Computed values

r2SCAN molecular dynamics predicts that the recoil ejection of SiF3 from the surface of (110)-oriented Si slab with one Si-H bond per top atom, to which 4.8 HF per nm² is then added (SiF3 with 1 Si-Si bond to the surface given a translational kick straight out along the normal, its Si starting 1.43 Å under the highest atom, in a 1.25 nm² cell at 0 K) (remark: not checked against measurements) has an outward kinetic energy left to the SiF3 once it has escaped (estimated after a recoil of 5.905 eV) of 0.09 eV.